First-principles data

Task: estimate the HSE06 ΔSCF on r2SCAN+rVV10 geometries result for a C atom (in C3NiO3; bonded to O and Ni; one of 3 alike) of the adsorbed product of the step Ni(CO)4 → Ni(CO)3* + CO on (0001) face of beta-Si3N4 bearing 6.0 NH2 and 6.0 NH species per square nanometre (adsorbed at an areal density of 0.67/nm²) (remark: not checked against measurements; the product may have lower forms; less sure, as electrons probably drifted into a level that the hole pulls down).
Answer: XPS chemical shift of C 1s vs. C bonded to O and Ni in the free Ni(CO)4 molecule -2.75 eV

Q: What does RPBE//rev-vdW-DF2 give for the reaction H2* → 2 H* on Al-terminated Al3Ta(110) precovered with 8.6 Cl per nm² (1.4 nm² cell) (remark: the layer has a lower arrangement that the search missed; the surface itself rearranges; may include a further rebuilding of the surface; the saddle is mainly another motion than the bond's breaking)?
A: The transition-state energy referenced to the vapour-phase reactant is 0.98 eV.

Task: estimate the HISS result for a palladium-for-zirconium substitution in m-ZrO2 (net spin moment: 2 μB for charge +2, 1 μB for charge +1, metastable defect configuration for charge +2) (remark: the same atoms are lower as another defect).
Answer: mass-weighted structural difference ΔQ = (Σ mi ΔR_i²)^½ between charge states +2 and +1 2.77 amu^½ Å and largest shift in atomic position between the relaxed +2 and +1 charge states 0.17 Å

Q: What does r2SCAN on HSE06 geometries give for Al on Si's site next to Al on Si's site in HfSiO4 (space group I41/amd) (charge -1, spin 1/2, about Cs symmetry, nucleus: Si with 4 O at 1.62 to 1.63 Å, 3.95 Å from the atom with the most spin) (remark: this charge is never the stable one; the isotropic part lacks core polarization)?
A: The isotropic part of the ²⁹Si hyperfine tensor is 1.05 MHz and the A_dip(²⁹Si) (A∥ = A_iso + 2A_dip) is -0.17 MHz.

Q: What does DFT-PBEsol give for interstitial Mn in 3C-SiC (space group F-43m) (charge +2, 5 unpaired electrons)?
A: The Mn-C bond length (4 nearest C atoms) is 1.95 Å, the stretching force constant between manganese and each of its 4 nearest carbon atoms is 12.2 eV/Å², the Mn-Si bond length (6 nearest Si atoms) is 2.33 Å and the stretching force constant between manganese and each of its 6 nearest silicon atoms is 7.4 eV/Å².

Q: What does DFT-r2SCAN give for an O atom (bonded to 4 In at 2.17 to 2.27 Å) in amorphous In-Ga-Zn oxide (In:Ga:Zn = 3:1:1) (defect-free, quenched sample 6) (remark: such values missed their lab check; a learned potential made the glass)?
A: The C_Q(¹⁷O) is -2.30 MHz and the electric field gradient asymmetry parameter is 0.59.

Task: estimate the DFT-HSE06 result for a silicon-for-lanthanum substitution paired with a germanium-for-lanthanum substitution in A-type La2O3 (charge -1, spin 1/2, about C1 symmetry, nucleus: La with 7 O at 2.32 to 2.75 Å, 3.86 Å from the atom with the most spin) (remark: this charge is never the stable one; the isotropic part lacks core polarization).
Answer: ¹³⁹La Fermi contact hyperfine coupling 9.46 MHz and anisotropic ¹³⁹La hyperfine coupling constant b (A∥ = a + 2b) 1.68 MHz

Q: What does harmonic transition-state theory on optB88-vdW//rev-vdW-DF2 give for RuCl2(CO)3* → RuCl2(CO)2* + CO* on H-precovered, Al-terminated RuAl(100) (13.0 H/nm²) (surface cell area 1.07 nm²) (remark: the same calculation in rev-vdW-DF2 missed its lab check on clean surfaces' barriers; the barrier may be too high, as the path starts above the reactants' lowest state; the layer rearranges into a higher form than its reference, and a lower one may exist; any barrier to entering the layer is left out; may be too fast, as any rise to the separated fragments isn't counted)?
A: The common logarithm of the reaction probability per surface collision from the gas phase at 300 °C, layer blocking not included is 0.0.

Task: estimate the r2SCAN+rVV10//rev-vdW-DF2 result for the reaction MoI4* + Zn* → MoI3* + ZnI* on Mo(110) precovered with 14.3 Zn per nm² (1.12 nm² cell) (remark: the same calculation in rev-vdW-DF2 missed its lab check on clean surfaces' barriers; the path's real top is probably higher; only an estimate, as no saddle converged).
Answer: activation energy relative to the separately adsorbed reactants 0.19 eV

Task: estimate the HSE06 ΔSCF result for an As atom (bonded to 1 Al at 2.42 Å and 3 Ga at 2.45 to 2.49 Å; 4.1 Å from the defect's centre; 4.9 Å into the Al0.25Ga0.75As from the interface) at Ga on As's site (charge -2; 5.0 Å into the Al0.25Ga0.75As from the interface) in a stack of pseudomorphic Al0.25Ga0.75As/GaAs(001) (remark: atoms' shifts narrowly missed their lab check; one small model of the interface; the alloy is an ordered stand-in).
Answer: XPS binding-energy shift of As 3d from the same atom's defect-free value -0.64 eV

Task: estimate the transition-state theory on HSE06-D3(BJ)//r2SCAN+rVV10 result for the etch step (*Si)2(*SiH)Si• + HCl(g) → (*Si)2(*SiH)SiCl + H(g) (the dangling bond taking Cl from HCl) on (2×1)-reconstructed Si(100) surface with each dimer atom capped by a single H (1.18 nm² surface cell) (remark: this method missed its lab check on barriers; semilocal DFT tends to lower or remove radicals' barriers).
Answer: log10 of the rate of passage through the TS in s⁻¹ per free site from the gas-phase reactant at 1 Torr and 25 °C -5.2, log10 of the rate of passage through the TS in s⁻¹ per free site from the gas-phase reactant at 1 Torr and 250 °C -1.3, log10 of the rate of passage through the TS in s⁻¹ per free site from the gas-phase reactant at 1 Torr and 600 °C 1.1, decadic logarithm of the barrier-crossing rate constant in s⁻¹ from the adsorbed state at 25 °C -0.4, decadic logarithm of the barrier-crossing rate constant in s⁻¹ from the adsorbed state at 250 °C 5.4 and decadic logarithm of the barrier-crossing rate constant in s⁻¹ from the adsorbed state at 600 °C 8.5

Task: estimate the DD-PBE0 on HSE06 geometries result for a zirconium-for-aluminum substitution paired with a germanium-for-aluminum substitution in wurtzite AlN (charge +1, spin 1/2, about Cs symmetry, nucleus: Ge with 4 N at 1.85 to 1.89 Å, part of the defect, 3.35 Å from the atom with the most spin) (remark: this charge is never the stable one; the isotropic part lacks core polarization).
Answer: ⁷³Ge isotropic HF parameter a -43.1 MHz and ⁷³Ge axial hyperfine parameter b (defined by A∥ = a + 2b) -1.12 MHz